DFT results

| Crystal | Space group | Case | Method | Remark | Result |
|---|---|---|---|---|---|
| wurtzite aluminum nitride | - | Al-site Ti (Ti_Al), total magnetization (μB): 0 for q = +1, 1 for q = 0 | HISS | from an extrapolated curve; such barriers missed their lab check, and real ones can be far lower | classical barrier for electron capture at charge state +1 (configuration-coordinate diagram) 1.12 eV |
| α-alumina | R3̄c | Zn–H defect pair (Zn_Al–Hᵢ), total spin moment of 0 μB in the 0 charge state and 1 μB in the -1 charge state, with a metastable structure in the -1 charge state | DD-r2SCAN | one charge is never the lowest (negative U); one vibration describes it poorly; the carrier changes its orbital on the way; from an extrapolated curve; such barriers missed their lab check, and real ones can be far lower | classical barrier for electron capture at charge state 0 (configuration-coordinate diagram) 0.54 eV; Marcus activation energy for electron capture by the defect in charge state 0 0.36 eV |